DFT results

Within HSE06@PBE, trigonal MgCdS$_2$ in P3m1 is found to have a computed minimum direct band gap of 2.843 eV.